Compound, Space group, Case, experiment, Theory, Share of the lattice thermal conductivity that is tunnelling between modes at 300 K by the Boltzmann equation in a learned potential [%], Share of the heat-carrying phonons' scattering that is by four-phonon collisions at 300 K by the Boltzmann equation in a learned potential [%], Free path beyond which half of the heat is carried at 300 K by the Boltzmann equation in a learned potential [nm], Lattice thermal conductivity along a at 300 K by the Boltzmann equation in a learned potential [W/(m K)], Lattice thermal conductivity along b at 300 K by the Boltzmann equation in a learned potential [W/(m K)], Lattice thermal conductivity along c at 300 K by the Boltzmann equation in a learned potential [W/(m K)]
calcium selenide, F-43m, temperature: 300, -, "Boltzmann equation in PET-MAD, on a structure that the potential relaxed and DFT didn't", 1.04, 14.3, 34.7, 8.80, 8.80, 8.80
CuMgInTe3, C2221, temperature: 300, -, "Boltzmann equation in PET-MAD, on a structure that the potential relaxed and DFT didn't", 1.18, 16.4, 195.9, 6.29, 8.78, 8.59
half-Heusler NbRuSb, -, temperature: 300, -, "Boltzmann equation in PET-MAD, on a structure that the potential relaxed and DFT didn't", 0.00, 5.0, 53.3, 17.11, 17.11, 17.11
Cd2GeSiP4, I-4, temperature: 300, -, "Boltzmann equation in PET-MAD, on a structure that the potential relaxed and DFT didn't", 1.00, 7.0, 367.3, 11.27, 11.27, 11.31
baddeleyite-type niobium oxynitride, P21/c, temperature: 300, -, "Boltzmann equation in PET-MAD, on a structure that the potential relaxed and DFT didn't", 2.11, 2.4, 46.7, 17.71, 18.72, 19.56
AGS, I-42d, temperature: 300, "thermal conductivity 1.5 W/(m K) (in the basal plane, 293 K), thermal conductivity 1.4 W/(m K) (along c, 293 K)", "Boltzmann equation in PET-MAD, on a structure that the potential relaxed and DFT didn't", 13.49, 29.9, 9.2, 0.96, 0.96, 0.82
skutterudite cobalt triantimonide, -, temperature: 300, "thermal conductivity 5 W/(m K) (skutterudite, 300 K), thermal conductivity 10.5 W/(m K) (skutterudite, lattice part)", "Boltzmann equation in PET-MAD, on a structure that the potential relaxed and DFT didn't", 1.28, 4.8, 159.2, 11.39, 11.39, 11.39
ZnGa4Sb4Te, R3m, temperature: 300, -, "Boltzmann equation in PET-MAD, on a structure that the potential relaxed and DFT didn't", 0.83, 12.2, 509.9, 21.98, 21.98, 19.55